Simulation summary

When S on Si's site next to Sn on Si's site in diamond cubic Si (Fd-3m) (net spin 0 μB at charge +2 and 1 μB at charge +1) is calculated with r2SCAN (remark: such barriers missed their lab check, and real ones can be far lower), the classical capture barrier from the configuration-coordinate curves (hole capture at charge +1) is 0.40 eV and the Marcus capture barrier (hole capture at charge +1) is 0.54 eV. We ran harmonic transition-state theory on rev-vdW-DF2 on the reaction TaCp(CO)2* → TaCp(CO)* + CO* on Si-terminated TaSi2(10-12) (remark: this method missed its lab check on barriers; the surface itself rearranges; the barrier may be too low, as DFT didn't follow the whole path) and found that its log10 of the forward rate constant in s⁻¹ (200 °C) is 7.0, its log10 of the forward rate constant in s⁻¹ (300 °C) is 8.2, its log10 of the forward rate constant in s⁻¹ (400 °C) is 9.0 and its log10 of the backward rate constant in s⁻¹ (300 °C, per site at unit coverages) is 3.3. When a Zn atom (bonded to 4 O; to 5 O without the defect; 2.54 Å from the defect) at an O vacancy holding one H (charge +1; as H on metal; the missing O was bonded to 2 In, 1 Ga and 1 Zn; nearest metals In at 2.0 Å, In at 2.2 Å, Zn at 2.5 Å, Ga at 2.8 Å and Zn at 3.6 Å) in amorphous In-Ga-Zn oxide (In:Ga:Zn = 5:1:3) is calculated with r2SCAN (remark: such values missed their lab check; a learned potential made the glass; the structure isn't a minimum in HSE06), the quadrupole coupling C_Q of ⁶⁷Zn is -20.2 MHz and the field-gradient asymmetry η is 0.81. We ran PBEsol on wurtzite GaN co-doped with Mg (12.5% of cation sites) and Hf (12.5% of cation sites) (σ = 0, single SQS configuration, Ga₃₆Mg₆Hf₆N₄₈) (remark: not checked against measurements) and found that its longitudinal sound speed along c at open circuit is 6.63 km/s. We ran r2SCAN on the Σ67 (337)[1-10] symmetric tilt grain boundary in diamond-cubic C (remark: from thin grains and few k-points, so it can be tenths of an eV off; a lower structure may exist) and found that its computed band gap is 4.29 eV. When an O atom (bonded to 3 Ga; 3.51 Å from the defect) at interstitial H (charge +1; as a hydroxyl; nearest metals Zn at 2.3 Å, Ga at 2.5 Å, Zn at 2.6 Å, Ga at 2.7 Å and Zn at 3.4 Å) in non-crystalline InGaZnO₄ is calculated with LAK on r2SCAN geometries (remark: such values missed their lab check; a learned potential made the glass), the quadrupole coupling C_Q of ¹⁷O is 3.73 MHz. We ran LAK on r2SCAN geometries on an O atom (bonded to 2 In and 1 Ga; 3.22 Å from the defect) at an O vacancy holding two H (charge +2; as one H on metal and a hydroxyl; the missing O was bonded to 2 In, 1 Ga and 1 Zn; nearest metals Zn at 1.9 Å, In at 2.2 Å, Ga at 2.4 Å, In at 2.6 Å and Zn at 3.2 Å) in amorphous InGaZnO_x (In/Ga/Zn molar ratio 2/1/2) (remark: such values missed their lab check; a learned potential made the glass) and found that its quadrupole coupling C_Q of ¹⁷O is 4.90 MHz. When cyclo[CH₂CH₂CH₂CHCH]* to cyclo[CH₂CH₂CHCHCH]* + H* over Si-terminated C54-TiSi₂(111) is calculated with rev-vdW-DF2 (remark: this method missed its lab check), the activation barrier from the adsorbed reactant is 1.01 eV and the energy of the transition state relative to the gas-phase reactant is 0.23 eV.